* Fm-3m BaF2(111) on I-42d SiO2(110): r2SCAN+rVV10 shortest nearest-neighbor distance across the interface 1.62 Å
* Sc4Ta2W2Co11 [R-3m]: DFT-r2SCAN density ρ 9.90 g cm⁻³, energy relative to competing phases 39 meV atom⁻¹, cohesive energy Ec 5.44 eV/atom, N(EF) 0.78 per eV per atom
* LiF(100) (Fm-3m)/CuSbS2(001) (Pnma) interface: r2SCAN+rVV10 with HSE06 band edges valence band offset ΔEv (positive if lower in CuSbS2) -4.47 eV, conduction band offset ΔEc (positive if lower in CuSbS2) 5.74 eV
* NiB(010) (Cmcm) on a HfO2(11-1) (P2_1/c) substrate, lattice match 2: r2SCAN+rVV10 (remark: this method failed a lab check: work of separation) interfacial work of separation 0.966 J/m²